Computed values

| Crystal | System | Theory | Remark | Q_Bader of C (ground state) [e] | Q_Bader of C (final state, incl. core-hole charge) [e] | Bader electrons gained by the adsorbate upon core-hole creation (overestimates the charge transfer) |
|---|---|---|---|---|---|---|
| Si₃N₄ (amorphous, 4.3 NH₂ + 4.3 NH per nm²) | C atom (in a molecule with no bond to the surface; bonded to 3 H and C) of intact adsorbed acetic acid, coverage 0.86 × 10¹⁴ cm⁻² | r2SCAN on r2SCAN+rVV10 geometries | one small patch, and a learned potential made the glass; the surface is metastable, as it has a lower form | -0.02 | -1.12 | 0.11 |